{"formula": "rhombohedral Ti2Ir3Sn2 (11-20)", "sg": "R3m, no. 160", "case": "11.0-Å-thick slab", "xc": "BEEF-vdW", "work function [eV]": 4.48}
{"formula": "hexagonal La2AuZnSi2 (11-20)", "sg": "P-6m2, no. 187", "case": "8.5-Å-thick slab", "xc": "HSEsol", "work function [eV]": 3.61}
{"formula": "Cr2MnZnF8", "sg": "C2/m", "case": "(100) surface, 3.4 Å film", "xc": "r²SCAN+rVV10", "remark": "not the ground state", "work function [eV]": 4.44}
{"formula": "cubic V2Al3 (001)", "sg": "P4132, no. 213", "case": "10.0-Å-thick slab", "xc": "r²SCAN", "work function [eV]": 4.22}
{"formula": "cubic Ir2Si (110)", "sg": "Fm-3m, no. 225", "case": "11.9-Å-thick slab", "xc": "HSEsol", "work function [eV]": 5.20}
{"formula": "monoclinic NiCu2Sn4 (001)", "sg": "C2/m, no. 12", "case": "15.4-Å-thick slab", "xc": "DFT-LDA", "work function [eV]": 4.38}
{"formula": "monoclinic In3SnBi (110)", "sg": "C2/m, no. 12", "case": "8.3-Å-thick slab", "xc": "GGA-PBEsol", "work function [eV]": 3.94}
{"formula": "rhombohedral scandium(I) chloride", "sg": "R-3m, no. 166", "case": "two-dimensional (2D) nanosheet, number of layers: 2", "xc": "TM", "work function [eV]": 4.40}
{"formula": "cubic Nb2VW (110)", "sg": "Fm-3m, no. 225", "case": "4.5-Å-thick slab", "xc": "GGA-PBEsol", "work function [eV]": 4.53}
{"formula": "LaAu2ZnAl", "case": "thin (100)-oriented layer, thickness ≈ 8 Å, Si substituted for the outermost Al", "xc": "r²SCAN", "work function [eV]": 3.59}
{"formula": "hexagonal BeHfSi (11-20)", "sg": "P63/mmc, no. 194", "case": "7.4-Å-thick slab", "xc": "HSE", "work function [eV]": 4.69}
{"formula": "tetragonal MgAgSn (110)", "sg": "I4/mmm, no. 139", "case": "6.8-Å-thick slab", "xc": "DFT-LDA", "work function [eV]": 4.06}
{"formula": "rhombohedral Sc2InS (11-20)", "sg": "R3m, no. 160", "case": "5.3-Å-thick slab", "xc": "r²SCAN", "work function [eV]": 3.31}
{"formula": "Sc3Sb2Te", "case": "thin (010)-oriented layer, thickness ≈ 12 Å, indexed as {110} in the underlying cubic cell, As substituted for the outermost Sb", "xc": "r²SCAN", "work function [eV]": 3.69}
{"formula": "cubic MgAu2Sn (110)", "sg": "Fm-3m, no. 225", "case": "9.5-Å-thick slab", "xc": "GGA-PBEsol", "work function [eV]": 4.32}
{"formula": "V4WIr5", "sg": "P4/mmm", "case": "(101) surface, 10.8 Å film", "xc": "r²SCAN", "work function [eV]": 4.43}